r²SCAN predicts that SnSi4C in P3m1 (-1.6% biaxial strain in the (0001) plane) has a lattice strain Δd/d0 of the (0001) planes of 0.760 %.